First-principles data

| formula | space group | method | result |
|---|---|---|---|
| Mo1 Na1 Rb1 S4 | No. 11 | r2SCAN+rVV10 | main component V<sub>zz</sub> of the EFG tensor at Rb -1.90 ×10²¹ V/m²; quadrupole asymmetry parameter for rubidium 0.72; magnitude of the Rb quadrupole coupling constant 6.13 MHz; highest-frequency Rb NQR line 3.32 MHz; main component V<sub>zz</sub> of the EFG tensor at Na 0.50 ×10²¹ V/m²; quadrupole asymmetry parameter for sodium 0.46 |
| Cd1 F2 O2 Pb2 | No. 12 | r2SCAN+rVV10 | main component V<sub>zz</sub> of the EFG tensor at Pb 29.0 ×10²¹ V/m²; quadrupole asymmetry parameter for lead 0.95; main component V<sub>zz</sub> of the EFG tensor at Cd -19.3 ×10²¹ V/m²; quadrupole asymmetry parameter for cadmium 0.42; main component V<sub>zz</sub> of the EFG tensor at O -1.92 ×10²¹ V/m²; quadrupole asymmetry parameter for oxygen 0.35 |